* clean TiN(100) versus amorphous SiO$_{2}$ with a surface OH density of 4.1 per nm², initial uptake of bis(tert-butylimido)bis(dimethylamido)molybdenum after the inhibitor butanal (100 Pa; a layer with a one-molecule gap in each cell wherever it stays), precursor partial pressure 10 Pa: transition-state theory on optB88-vdW//r2SCAN+rVV10 (no better than guessing on published processes) (remark: r2SCAN+rVV10 missed its lab check on sticking probabilities; first steps on ideal surfaces, not a film's selectivity; one patch of a glass that a learned potential made; the slab has a lower form; this approach missed its lab check on selectivity; uptake on SiO2 may be too high; uptake on TiN(100) is rough) decimal log of the ratio of uptake rates on TiN(100) and on SiO$_{2}$ at 150 °C -26.5, decimal log of the ratio of uptake rates on TiN(100) and on SiO$_{2}$ at 250 °C -24.2